{"compound": "ordered Ga0.5Al0.5BN2", "space_group": "R3m", "system": "external pressure of 3 GPa", "method": "PBEsol", "lowest zone-centre optic mode frequency (negative when imaginary) [cm-1]": 118.8, "mean κ_lat (T = 300 K) [W/(m·K)]": 35.95, "lattice thermal conductivity perpendicular to the c axis at 300 K [W/(m·K)]": 43.27, "Tr(κ_L)/3 at 300 K with zero isotopic mass variance [W/(m·K)]": 37.41}
{"compound": "Hf2Si", "space_group": "I4/mcm", "system": "+2.4% biaxial strain in the (001) plane", "method": "PBEsol", "lowest zone-centre optic mode frequency (negative when imaginary) [cm-1]": 103.2}
{"compound": "Cu4PtRuMg2", "space_group": "I4/mmm", "method": "r2SCAN", "lowest zone-centre optic mode frequency (negative when imaginary) [cm-1]": 68.76}
{"compound": "Sb2Se2Te", "space_group": "R-3m", "system": "+4.5% shear strain between [11-20] and [0001]", "method": "PBEsol+D3(BJ)", "lowest zone-centre optic mode frequency (negative when imaginary) [cm-1]": 56.09}
{"compound": "RuTa2Zr", "space_group": "P4mm", "method": "optPBE-vdW", "lowest zone-centre optic mode frequency (negative when imaginary) [cm-1]": 113.8}
{"compound": "NiCuBa2O4", "space_group": "C2/m", "method": "SevenNet-l3i5+D3(BJ) (machine-learned potential)", "lowest zone-centre optic mode frequency (negative when imaginary) [cm-1]": 63.83}
{"compound": "CaGa2Sb2O7", "space_group": "R32", "method": "PBEsol", "lowest zone-centre optic mode frequency (negative when imaginary) [cm-1]": -48.59, "average high-frequency dielectric constant": 3.921, "polarization-averaged long-wavelength refractive index": 1.980, "optical anisotropy Δn (n_e − n_o)": -0.171}
{"compound": "SbI3Br2Cl6", "space_group": "P-1", "system": "external pressure of 4.5 GPa", "method": "HSE06+D3(BJ)", "lowest zone-centre optic mode frequency (negative when imaginary) [cm-1]": 61.42}
{"compound": "SnCuAs", "space_group": "P63mc", "method": "HSE06", "lowest zone-centre optic mode frequency (negative when imaginary) [cm-1]": 17.54}
{"compound": "ScAl2GaN4", "space_group": "Pmm2", "system": "on the lattice of YAl2GaN4", "method": "PBEsol", "lowest zone-centre optic mode frequency (negative when imaginary) [cm-1]": 157.7, "average high-frequency dielectric constant": 5.798, "polarization-averaged long-wavelength refractive index": 2.408}
{"compound": "AuK4Cl3", "space_group": "Pm-3m", "method": "PET-MAD-S 1.6 (machine-learned potential)", "lowest zone-centre optic mode frequency (negative when imaginary) [cm-1]": 40.37}
{"compound": "CdHgBeSe3", "space_group": "Imm2", "method": "BLYP", "lowest zone-centre optic mode frequency (negative when imaginary) [cm-1]": 26.18}
{"compound": "ilmenite zinc metastannate", "system": "ε_biax = +3% in the (0001) plane, all other strains zero", "method": "PBEsol", "lowest zone-centre optic mode frequency (negative when imaginary) [cm-1]": 86.76}
{"compound": "HgPd3", "space_group": "I4/mmm", "system": "in the Pd3In lattice", "method": "PBEsol", "lowest zone-centre optic mode frequency (negative when imaginary) [cm-1]": 125.5}
{"compound": "SnPbSeS", "space_group": "Pmm2", "system": "+1% biaxial strain parallel to (100)", "method": "r2SCAN", "lowest zone-centre optic mode frequency (negative when imaginary) [cm-1]": -124.0}
{"compound": "GaPt2TiSr", "space_group": "I-4m2", "system": "ε_biax = -1.5% in the (001) plane, all other strains zero", "method": "PET-OMAD-S (machine-learned potential)", "lowest zone-centre optic mode frequency (negative when imaginary) [cm-1]": 96.32}
{"compound": "Lu4PAsBiSb", "space_group": "P2/m", "method": "PBEsol", "lowest zone-centre optic mode frequency (negative when imaginary) [cm-1]": 58.55}
{"compound": "ordered Ba0.5Ca0.5AuZn", "space_group": "P-3m1", "method": "optB88-vdW", "lowest zone-centre optic mode frequency (negative when imaginary) [cm-1]": 60.37}
{"compound": "PtTa", "space_group": "P4/nmm", "system": "-3% biaxial strain parallel to (100)", "method": "PBEsol", "lowest zone-centre optic mode frequency (negative when imaginary) [cm-1]": 112.7}
{"compound": "LuAl", "space_group": "Pm-3m", "system": "+1.6% uniaxial strain along [001]", "method": "HSE06", "lowest zone-centre optic mode frequency (negative when imaginary) [cm-1]": 229.8}
{"compound": "Mg3PbSeTe3", "space_group": "P3m1", "method": "PET-MAD-S 1.6 (machine-learned potential)", "lowest zone-centre optic mode frequency (negative when imaginary) [cm-1]": -34.59}
{"compound": "In3ZnY2", "space_group": "Cm", "method": "SevenNet-0 (machine-learned potential)", "lowest zone-centre optic mode frequency (negative when imaginary) [cm-1]": 50.40}
{"compound": "iron diboride (FeB2)", "space_group": "Pnma", "system": "external pressure of 15 GPa", "method": "r2SCAN", "lowest zone-centre optic mode frequency (negative when imaginary) [cm-1]": 268.9, "mean κ_lat (T = 300 K) [W/(m·K)]": 69.22, "Tr(κ_L)/3 at 300 K with zero isotopic mass variance [W/(m·K)]": 72.72}
{"compound": "ordered Zr2Ge0.5Si0.5", "space_group": "I422", "system": "-1.5% biaxial strain parallel to (100)", "method": "r2SCAN", "lowest zone-centre optic mode frequency (negative when imaginary) [cm-1]": 139.6}